Relaxed structures from a DFT study of interstitial C at the Lomer edge dislocation in Ge (Fd-3m)

They can include metastable forms and reference structures, such as a clean host or a free molecule. Learned potentials proposed many of the starting structures, and made any amorphous part.

The defect in the dipole's cell (CGe560, charge -2), relaxed in r2SCAN:
561
Lattice="19.962 -20.1924 -2.0262 19.9653 20.1924 1.9898 0 0 16.0607" pbc="T T T"
Ge 32.943 -0.912 -0.079
Ge 20.163 -17.956 0.013
Ge 22.235 -16.531 -0.008
Ge 18.353 -16.396 -0.013
Ge 24.515 -12.256 -0.018
Ge 16.593 -12.207 -0.013
Ge 20.515 -12.238 -0.008
Ge 12.663 -12.091 -0.004
Ge 10.647 -10.767 -0.004
Ge 14.664 -10.763 -0.011
Ge 18.564 -10.785 -0.012
Ge 22.516 -10.796 -0.014
Ge 26.574 -10.841 -0.023
Ge 8.635 -6.769 -0.006
Ge 12.633 -6.767 -0.009
Ge 16.513 -6.603 -0.011
Ge 20.388 -6.488 -0.015
Ge 24.419 -6.45 -0.021
Ge 28.525 -6.337 -0.027
Ge 32.621 -6.327 -0.039
Ge 10.633 -5.47 -0.008
Ge 6.769 -5.258 -0.007
Ge 14.499 -5.26 -0.011
Ge 18.35 -5.053 -0.014
Ge 22.328 -5.03 -0.018
Ge 26.383 -4.958 -0.022
Ge 34.759 -4.956 -0.043
Ge 30.554 -4.818 -0.028
Ge 9.395 -1.305 -0.008
Ge 11.887 -1.307 -0.009
Ge 5.641 -0.813 -0.004
Ge 15.651 -0.816 -0.014
Ge 1.652 -0.727 -0.002
Ge 19.68 -0.742 -0.017
Ge 23.714 -0.693 -0.018
Ge 27.819 -0.573 -0.024
Ge 34.977 -0.019 0.931
Ge 36.365 2.317 1.769
Ge 36.965 -1.91 1.881
Ge 34.479 3.824 1.908
Ge 19.677 -19.396 1.983
Ge 18.416 -15.071 2.033
Ge 22.376 -15.12 2.005
Ge 20.442 -13.651 2.008
Ge 24.452 -13.711 1.994
Ge 16.528 -13.587 1.989
Ge 10.641 -9.428 2.002
Ge 14.659 -9.423 1.998
Ge 18.557 -9.392 1.997
Ge 22.505 -9.353 1.995
Ge 26.564 -9.348 1.987
Ge 30.595 -9.342 1.981
Ge 8.625 -8.102 2.002
Ge 12.652 -8.101 1.998
Ge 16.582 -7.975 1.997
Ge 20.486 -7.914 1.994
Ge 24.503 -7.91 1.991
Ge 28.566 -7.839 1.988
Ge 10.628 -4.168 2
Ge 6.846 -3.894 2.002
Ge 14.412 -3.898 1.998
Ge 18.164 -3.636 1.994
Ge 22.14 -3.599 1.99
Ge 26.233 -3.503 1.99
Ge 34.826 -3.505 1.967
Ge 30.467 -3.362 2.035
Ge 8.855 -2.591 1.999
Ge 12.405 -2.598 1.999
Ge 5.16 -2.209 2.001
Ge 16.092 -2.214 1.995
Ge 20.041 -2.149 1.991
Ge 24.052 -2.11 1.992
Ge 32.708 -2.139 2.032
Ge 28.196 -1.987 1.996
Ge 8.289 1.977 2.003
Ge 13.019 1.976 1.994
Ge 4.148 2.133 2.011
Ge 17.186 2.12 1.989
Ge 21.206 2.163 1.988
Ge 25.169 2.223 1.985
Ge 32.458 2.498 1.954
Ge 28.857 2.614 1.987
Ge 10.651 3.245 1.999
Ge 6.329 3.512 2.004
Ge 14.989 3.502 1.993
Ge 19.1 3.611 1.99
Ge 23.089 3.647 1.986
Ge 26.847 3.915 1.984
Ge 30.693 4.124 1.965
Ge 8.623 7.828 2
Ge 12.666 7.829 1.995
Ge 16.742 7.929 1.991
Ge 20.755 7.934 1.986
Ge 24.657 7.993 1.984
Ge 28.601 8.098 1.981
Ge 10.639 9.335 1.997
Ge 14.672 9.352 1.993
Ge 18.741 9.383 1.988
Ge 22.682 9.417 1.984
Ge 26.592 9.426 1.983
Ge 24.715 13.599 1.984
Ge 20.822 13.733 1.985
Ge 16.79 13.759 1.987
Ge 18.871 15.193 1.986
Ge 22.871 15.151 1.986
Ge 35.602 0.866 3.786
Ge 33.348 -0.615 3.948
Ge 34.518 5.194 3.948
Ge 18.957 16.714 3.93
Ge 20.057 -18.008 3.999
Ge 22.162 -16.568 3.998
Ge 18.178 -16.525 4.008
Ge 24.513 -12.256 4.003
Ge 16.585 -12.217 4.002
Ge 20.51 -12.242 4.016
Ge 12.676 -12.121 3.99
Ge 10.66 -10.786 3.998
Ge 14.661 -10.769 4.003
Ge 18.558 -10.793 4.002
Ge 22.513 -10.799 4.006
Ge 26.573 -10.841 3.997
Ge 8.635 -6.773 4.012
Ge 12.632 -6.77 4.007
Ge 16.51 -6.605 4.006
Ge 20.386 -6.489 4.002
Ge 24.417 -6.45 3.999
Ge 28.514 -6.351 4.014
Ge 32.625 -6.325 3.992
Ge 10.632 -5.472 4.007
Ge 6.768 -5.261 4.009
Ge 14.498 -5.262 4.006
Ge 18.348 -5.054 4.002
Ge 22.326 -5.031 3.999
Ge 26.382 -4.96 4.001
Ge 34.769 -4.955 3.982
Ge 30.539 -4.845 4.032
Ge 9.388 -1.304 4.007
Ge 11.883 -1.304 4.005
Ge 5.619 -0.813 4.008
Ge 15.651 -0.815 4.001
Ge 1.585 -0.719 4.004
Ge 19.682 -0.741 3.998
Ge 23.718 -0.689 3.998
Ge 27.825 -0.555 3.998
Ge 37.471 -0.645 3.958
Ge 7.856 0.563 4.008
Ge 13.421 0.561 4.003
Ge 3.751 0.715 4.011
Ge 17.528 0.703 3.998
Ge 21.565 0.756 3.996
Ge 25.599 0.825 3.995
Ge 29.368 1.309 3.987
Ge 31.86 1.284 3.995
Ge 10.649 4.781 4.006
Ge 6.45 4.97 4.014
Ge 14.852 4.964 4
Ge 18.914 5.045 3.996
Ge 22.896 5.066 3.993
Ge 26.748 5.273 3.992
Ge 30.641 5.444 3.97
Ge 8.6 6.316 4.01
Ge 12.694 6.315 4.004
Ge 16.821 6.463 3.999
Ge 20.855 6.504 3.994
Ge 24.732 6.619 3.992
Ge 32.65 6.727 3.967
Ge 28.636 6.752 3.979
Ge 18.733 10.841 3.993
Ge 22.673 10.817 3.991
Ge 26.584 10.77 3.99
Ge 14.667 10.854 4.001
Ge 24.656 12.222 3.99
Ge 16.726 12.29 3.994
Ge 20.737 12.299 3.989
Ge 12.647 12.363 4.004
Ge 23.031 16.576 3.992
Ge 21.148 18.075 3.984
Ge 36.094 2.199 5.928
Ge 19.676 -19.421 6
Ge 18.368 -15.121 6.02
Ge 22.344 -15.141 6.005
Ge 20.403 -13.681 6.014
Ge 24.43 -13.727 6.001
Ge 16.521 -13.583 6.015
Ge 10.652 -9.452 6.015
Ge 14.655 -9.431 6.014
Ge 18.551 -9.4 6.013
Ge 22.502 -9.353 6.012
Ge 26.561 -9.35 6.009
Ge 30.596 -9.345 5.999
Ge 8.636 -8.117 6.015
Ge 12.651 -8.106 6.013
Ge 16.579 -7.98 6.012
Ge 20.481 -7.919 6.01
Ge 24.502 -7.911 6.008
Ge 28.562 -7.848 6.014
Ge 10.634 -4.168 6.014
Ge 6.854 -3.894 6.014
Ge 14.414 -3.896 6.012
Ge 18.169 -3.634 6.008
Ge 22.148 -3.596 6.004
Ge 26.257 -3.491 6.003
Ge 34.929 -3.49 5.986
Ge 30.585 -3.262 6.004
Ge 8.861 -2.593 6.014
Ge 12.408 -2.594 6.013
Ge 5.171 -2.211 6.015
Ge 16.095 -2.212 6.009
Ge 20.046 -2.148 6.006
Ge 24.062 -2.106 6.005
Ge 37.111 -2.071 5.963
Ge 28.23 -1.975 6.002
Ge 32.952 -1.973 5.992
Ge 8.271 1.977 6.016
Ge 13.013 1.977 6.01
Ge 4.107 2.125 6.022
Ge 17.182 2.12 6.005
Ge 21.199 2.163 6.003
Ge 25.152 2.224 6.001
Ge 28.842 2.6 5.996
Ge 32.403 2.585 5.993
Ge 10.642 3.245 6.013
Ge 6.302 3.506 6.018
Ge 14.985 3.503 6.008
Ge 19.095 3.612 6.005
Ge 23.078 3.65 6.002
Ge 26.835 3.905 5.998
Ge 34.417 3.883 5.994
Ge 30.627 4.161 5.992
Ge 8.621 7.828 6.018
Ge 12.666 7.829 6.012
Ge 16.743 7.93 6.005
Ge 20.755 7.935 6
Ge 24.659 7.993 5.999
Ge 28.606 8.09 5.988
Ge 10.639 9.334 6.015
Ge 14.673 9.352 6.009
Ge 18.741 9.385 6
Ge 22.683 9.417 5.998
Ge 26.598 9.42 5.993
Ge 24.712 13.598 5.996
Ge 16.794 13.761 5.998
Ge 20.8 13.759 5.976
Ge 18.847 15.238 5.955
Ge 22.868 15.151 5.994
Ge 20.057 -18.018 8.01
Ge 22.159 -16.571 8.009
Ge 18.174 -16.536 8.032
Ge 20.498 -12.257 8.019
Ge 24.505 -12.262 8.005
Ge 16.581 -12.221 8.029
Ge 12.673 -12.123 8.041
Ge 26.565 -10.852 8.004
Ge 14.659 -10.771 8.025
Ge 18.554 -10.796 8.022
Ge 22.504 -10.809 8.013
Ge 8.64 -6.774 8.018
Ge 12.635 -6.769 8.019
Ge 16.513 -6.603 8.017
Ge 20.39 -6.487 8.013
Ge 24.428 -6.442 8.009
Ge 28.545 -6.322 8.01
Ge 32.647 -6.313 7.999
Ge 10.635 -5.472 8.021
Ge 6.774 -5.262 8.02
Ge 14.499 -5.26 8.018
Ge 18.351 -5.052 8.015
Ge 22.332 -5.029 8.011
Ge 26.397 -4.953 8.009
Ge 34.799 -4.95 7.991
Ge 30.588 -4.792 8.006
Ge 9.389 -1.304 8.021
Ge 11.883 -1.304 8.02
Ge 5.621 -0.814 8.024
Ge 15.65 -0.815 8.016
Ge 1.591 -0.732 8.023
Ge 19.681 -0.741 8.013
Ge 23.718 -0.69 8.012
Ge 37.484 -0.676 7.981
Ge 27.826 -0.555 8.007
Ge 33.4 -0.561 8.001
Ge 7.853 0.562 8.023
Ge 13.421 0.561 8.018
Ge 3.748 0.708 8.027
Ge 17.527 0.703 8.013
Ge 21.564 0.756 8.011
Ge 25.597 0.826 8.009
Ge 35.618 0.848 8.008
Ge 29.367 1.309 8.004
Ge 31.862 1.303 8.002
Ge 10.644 4.779 8.021
Ge 6.438 4.965 8.026
Ge 14.85 4.964 8.016
Ge 18.911 5.046 8.012
Ge 22.89 5.069 8.009
Ge 26.742 5.271 8.005
Ge 34.483 5.251 8.004
Ge 30.618 5.466 8.002
Ge 8.593 6.311 8.023
Ge 12.692 6.313 8.018
Ge 16.82 6.464 8.014
Ge 20.851 6.508 8.009
Ge 24.728 6.62 8.007
Ge 28.617 6.766 8.004
Ge 32.618 6.761 8.005
Ge 18.736 10.841 8.006
Ge 22.668 10.826 7.997
Ge 26.588 10.764 8.003
Ge 14.671 10.854 8.016
Ge 24.66 12.22 8.002
Ge 16.732 12.29 8.007
Ge 20.731 12.314 7.99
Ge 12.65 12.358 8.024
Ge 19.061 16.626 7.996
Ge 23.055 16.569 8.003
Ge 21.177 18.062 8
Ge 19.691 -19.409 10.023
Ge 18.381 -15.119 10.036
Ge 22.365 -15.124 10.004
Ge 20.414 -13.679 10.024
Ge 24.444 -13.715 10.01
Ge 16.522 -13.596 10.04
Ge 10.64 -9.427 10.027
Ge 14.658 -9.421 10.027
Ge 18.556 -9.391 10.023
Ge 26.561 -9.355 10.007
Ge 22.507 -9.349 10.013
Ge 30.602 -9.341 10.007
Ge 8.625 -8.101 10.029
Ge 12.651 -8.1 10.028
Ge 16.582 -7.973 10.025
Ge 20.486 -7.913 10.021
Ge 24.506 -7.909 10.012
Ge 28.563 -7.851 10.001
Ge 10.636 -4.169 10.028
Ge 6.858 -3.897 10.028
Ge 14.415 -3.897 10.026
Ge 18.169 -3.635 10.022
Ge 22.15 -3.596 10.018
Ge 26.259 -3.492 10.015
Ge 34.942 -3.495 10
Ge 30.598 -3.255 10.009
Ge 8.863 -2.593 10.029
Ge 12.409 -2.595 10.027
Ge 5.176 -2.212 10.031
Ge 16.096 -2.213 10.024
Ge 20.047 -2.148 10.02
Ge 24.064 -2.107 10.019
Ge 37.124 -2.084 9.987
Ge 28.233 -1.973 10.012
Ge 32.975 -1.97 10.008
Ge 8.27 1.976 10.031
Ge 13.013 1.976 10.025
Ge 4.106 2.123 10.035
Ge 17.181 2.12 10.02
Ge 21.198 2.163 10.019
Ge 25.149 2.225 10.015
Ge 28.837 2.599 10.012
Ge 32.393 2.588 10.011
Ge 10.641 3.245 10.028
Ge 6.3 3.505 10.032
Ge 14.985 3.502 10.023
Ge 19.094 3.612 10.02
Ge 23.075 3.651 10.017
Ge 26.832 3.906 10.013
Ge 34.398 3.894 10.022
Ge 30.619 4.164 10.013
Ge 8.619 7.825 10.031
Ge 12.667 7.829 10.025
Ge 16.745 7.931 10.021
Ge 20.754 7.937 10.016
Ge 24.651 8 10.012
Ge 28.6 8.095 10.017
Ge 10.639 9.33 10.029
Ge 14.676 9.353 10.024
Ge 18.743 9.388 10.017
Ge 22.675 9.43 10.012
Ge 26.593 9.425 10.015
Ge 30.622 9.406 10.022
Ge 24.721 13.595 10.011
Ge 20.833 13.727 10.011
Ge 16.81 13.751 10.019
Ge 22.88 15.149 10.01
Ge 18.891 15.188 10.009
Ge 36.072 2.211 10.082
Ge 20.127 -17.961 11.998
Ge 22.209 -16.533 12.013
Ge 24.514 -12.256 12.021
Ge 16.591 -12.208 12.036
Ge 20.52 -12.231 12.014
Ge 12.662 -12.087 12.032
Ge 10.645 -10.765 12.034
Ge 14.664 -10.761 12.034
Ge 18.563 -10.785 12.03
Ge 22.52 -10.791 12.019
Ge 26.574 -10.844 12.018
Ge 8.637 -6.77 12.038
Ge 12.634 -6.767 12.035
Ge 16.513 -6.602 12.033
Ge 20.39 -6.487 12.028
Ge 24.421 -6.45 12.021
Ge 28.523 -6.347 12
Ge 32.643 -6.316 12.01
Ge 10.634 -5.471 12.037
Ge 6.77 -5.259 12.038
Ge 14.5 -5.26 12.034
Ge 18.351 -5.052 12.031
Ge 22.33 -5.03 12.026
Ge 26.388 -4.959 12.018
Ge 34.801 -4.947 12.011
Ge 30.555 -4.837 11.981
Ge 9.391 -1.304 12.036
Ge 11.885 -1.305 12.036
Ge 5.625 -0.815 12.04
Ge 15.651 -0.816 12.031
Ge 1.599 -0.727 12.043
Ge 19.681 -0.741 12.028
Ge 23.718 -0.691 12.026
Ge 37.498 -0.673 11.995
Ge 27.822 -0.556 12.017
Ge 33.379 -0.581 12.034
Ge 7.857 0.562 12.039
Ge 13.422 0.56 12.033
Ge 3.757 0.712 12.043
Ge 17.527 0.703 12.027
Ge 21.564 0.756 12.026
Ge 25.595 0.826 12.022
Ge 29.362 1.308 12.021
Ge 31.856 1.292 12.013
Ge 10.647 4.781 12.035
Ge 6.443 4.967 12.038
Ge 14.852 4.964 12.031
Ge 18.912 5.046 12.027
Ge 22.892 5.068 12.024
Ge 26.742 5.273 12.018
Ge 30.626 5.454 12.031
Ge 8.596 6.311 12.037
Ge 12.694 6.313 12.032
Ge 16.821 6.465 12.029
Ge 20.853 6.507 12.025
Ge 24.728 6.622 12.019
Ge 32.642 6.725 12.046
Ge 28.625 6.76 12.027
Ge 18.74 10.84 12.027
Ge 22.67 10.824 12.027
Ge 26.584 10.77 12.022
Ge 14.674 10.855 12.032
Ge 24.657 12.223 12.022
Ge 16.737 12.289 12.028
Ge 20.735 12.311 12.031
Ge 12.658 12.365 12.03
Ge 19.075 16.618 12.025
Ge 23.062 16.565 12.022
Ge 21.185 18.058 12.024
Ge 18.221 -16.514 12.053
Ge 34.508 5.191 12.072
Ge 35.627 0.837 12.168
Ge 32.806 -2.129 13.902
Ge 19.855 -19.301 14.036
Ge 22.377 -15.117 14.032
Ge 18.444 -15.049 14.015
Ge 24.454 -13.711 14.031
Ge 16.535 -13.581 14.042
Ge 20.456 -13.63 14.025
Ge 10.643 -9.43 14.046
Ge 14.658 -9.42 14.043
Ge 18.559 -9.392 14.039
Ge 22.505 -9.353 14.034
Ge 26.564 -9.348 14.027
Ge 30.595 -9.344 14.02
Ge 8.627 -8.103 14.047
Ge 12.652 -8.099 14.043
Ge 16.583 -7.974 14.041
Ge 20.487 -7.913 14.037
Ge 24.503 -7.91 14.031
Ge 28.567 -7.84 14.022
Ge 10.634 -4.168 14.044
Ge 6.854 -3.894 14.046
Ge 14.415 -3.897 14.042
Ge 18.168 -3.635 14.038
Ge 22.145 -3.598 14.034
Ge 26.246 -3.5 14.028
Ge 34.91 -3.48 14.021
Ge 30.511 -3.343 13.978
Ge 8.861 -2.592 14.045
Ge 12.409 -2.596 14.043
Ge 5.172 -2.209 14.049
Ge 16.095 -2.213 14.04
Ge 20.044 -2.148 14.036
Ge 24.058 -2.109 14.034
Ge 28.213 -1.983 14.018
Ge 8.282 1.978 14.045
Ge 13.016 1.976 14.04
Ge 4.129 2.132 14.047
Ge 17.183 2.119 14.035
Ge 21.2 2.163 14.034
Ge 25.155 2.221 14.032
Ge 32.409 2.533 14.042
Ge 28.84 2.606 14.026
Ge 10.648 3.245 14.042
Ge 6.316 3.509 14.046
Ge 14.987 3.502 14.039
Ge 19.096 3.612 14.035
Ge 23.08 3.648 14.033
Ge 26.832 3.91 14.026
Ge 30.65 4.141 14.037
Ge 8.622 7.827 14.042
Ge 12.667 7.828 14.04
Ge 16.744 7.93 14.036
Ge 20.755 7.935 14.033
Ge 24.657 7.994 14.029
Ge 28.601 8.098 14.032
Ge 10.64 9.332 14.039
Ge 14.674 9.351 14.038
Ge 18.742 9.385 14.035
Ge 22.682 9.418 14.03
Ge 26.593 9.426 14.031
Ge 24.718 13.597 14.03
Ge 20.816 13.748 14.047
Ge 16.81 13.755 14.039
Ge 22.876 15.151 14.032
Ge 37.084 -1.957 14.065
Ge 34.441 3.813 14.11
Ge 18.87 15.225 14.059
Ge 36.191 2.163 14.308
Ge 37.584 -0.322 15.971
Ge 13.423 0.56 16.048
Ge 17.527 0.702 16.043
Ge 21.563 0.755 16.042
Ge 25.596 0.818 16.039
Ge 31.804 1.216 16.017
Ge 29.32 1.316 16.041
Ge 14.853 4.964 16.046
Ge 18.913 5.045 16.043
Ge 22.894 5.067 16.04
Ge 26.744 5.273 16.034
Ge 34.472 5.28 16.036
Ge 30.631 5.458 16.036
Ge 12.695 6.314 16.048
Ge 16.821 6.463 16.044
Ge 20.854 6.505 16.041
Ge 24.73 6.62 16.036
Ge 28.626 6.759 16.038
Ge 32.61 6.785 16.033
Ge 18.735 10.839 16.043
Ge 22.675 10.816 16.038
Ge 26.584 10.771 16.037
Ge 14.668 10.853 16.045
Ge 24.657 12.223 16.038
Ge 16.728 12.287 16.044
Ge 20.739 12.298 16.041
Ge 12.646 12.359 16.041
Ge 23.054 16.569 16.04
Ge 21.181 18.072 16.045
Ge 7.869 0.566 16.054
Ge 3.786 0.724 16.059
C 36.245 1.215 16.091
Ge 10.65 4.779 16.051
Ge 6.453 4.97 16.055
Ge 8.603 6.316 16.052
Ge 19.027 16.682 16.082
